DFT results

| Formula | Space group | Method | ε_2 at 3 eV excluding the intraband (Drude) term | ε_2 at 5 eV excluding the intraband (Drude) term |
|---|---|---|---|---|
| Al₃Ga₄Ag₂ | C2/m | r²SCAN | 14 | 2.7 |
| Ba₂SbO₂Se₂ | I4/mmm | r²SCAN | 3.7 | 7.2 |